1. amorphous InGaZnO<sub>4</sub>, Zn atom (bonded to 4 O; 2.60 Å from the defect) at interstitial H (charge +1; as a hydroxyl; nearest metals Ga at 2.4 Å, Zn at 2.6 Å, Ga at 2.6 Å, Ga at 3.1 Å and Zn at 3.1 Å): r2SCAN (remark: not checked against measurements; a learned potential made the glass; without the cell's charged background, about 0.2 eV higher per unit of positive charge; with the core hole its sign may differ) initial-state chemical shift of the Zn 1s binding energy from its mean in the defect-free film 0.07 eV, initial-state Zn 1s core-level binding energy shift relative to the same atom in the defect-free structure 0.17 eV